DFT results

Q: What does DFT (r2SCAN) give for Zr<sub>7</sub>Hf<sub>2</sub>Sc (space group Immm, orthorhombic)?
A: The N(E<sub>F</sub>) with SOC is 0.94 per eV per atom and the cohesive energy with SOC is 5.46 eV per atom.

Task: estimate the r2SCAN+rVV10 result for Bi<sub>4</sub>Ca<sub>12</sub>PN<sub>3</sub> (space group Im-3m, cubic).
Answer: d<sub>NN</sub>(Ca–N) 2.33 Å, d<sub>NN</sub>(Ca–P) 2.66 Å and d<sub>NN</sub>(Ca–Bi) 3.53 Å

Q: What does r2SCAN+U give for Ca2AlCrO5 (space group Ima2)?
A: The C<sub>11</sub> is 251 GPa, the C<sub>12</sub> is 109 GPa, the C<sub>13</sub> is 73.0 GPa, the C<sub>22</sub> is 276 GPa, the C<sub>23</sub> is 96.7 GPa and the C<sub>33</sub> is 260 GPa.

Task: estimate the r2SCAN+rVV10 result for IrSe<sub>2</sub>F (space group R3m, rhombohedral).
Answer: calculated band gap 1.59 eV

Q: What does DFT (r2SCAN) give for CoMnTiHf (space group P4mm, tetragonal)?
A: The d<sub>NN</sub>(Ti–Mn) is 2.57 Å, the d<sub>NN</sub>(Ti–Co) is 2.64 Å and the d<sub>NN</sub>(Hf–Mn) is 2.69 Å.

Q: What does DFT (r2SCAN) give for Zr6Rh7Ga16 (space group Fm-3m)?
A: The reflectance at 450 nm is 51 %, the reflectance at 550 nm is 54 %, the reflectance at 633 nm is 54 % and the reflectance at 650 nm is 54 %.

Q: What does DFT (r2SCAN) give for Rh<sub>3</sub>GdC (space group Pm-3m, cubic) (remark: metallic, and in good metals electrons carry most of the heat)?
A: The electronic thermal conductivity at room temperature from the Wiedemann–Franz law (PBEsol) is 33 W m⁻¹ K⁻¹, the bulk/shear modulus ratio is 2.79, the longitudinal speed of sound is 5.32 km s⁻¹, the shear sound velocity is 2.62 km s⁻¹, the v<sub>m</sub> is 2.94 km s⁻¹, the T<sub>Debye</sub> is 359 K and the lower limit of lattice thermal conductivity is 0.99 W m⁻¹ K⁻¹.

Task: estimate the DFT (r2SCAN) result for Ni<sub>2</sub>YTe<sub>3</sub> (space group P2<sub>1</sub>/m, monoclinic).
Answer: mean atomic volume 24.9 Å3/atom